DFT results

* RbK2AuO in P4/mmm: HSE06@PBE calculated E_gap 1.56 eV
* TiAg3 in Pm-3m, no. 221: r2SCAN density of electronic states g(E) within roughly 0.4 eV on either side of the Fermi level 0.930 states/eV per atom, near-EF spin polarization 48.89 %, largest on-site spin moment 1.552 μB
* wurtzite aluminum arsenide in P63mc, no. 186, neutral Vac_As, 36-atom cell: r2SCAN average outward breathing displacement of the defect's nearest neighbours -0.217 angstrom, largest host-atom relaxation distance 0.307 angstrom
* lutetium oxide in P-3m1, no. 164, (0001) face, 16.9 Å film: HSE06@PBE calculated direct band gap 5.875 eV; vs experiment: bulk Lu2O3 (Ia-3): band gap = 5.5 eV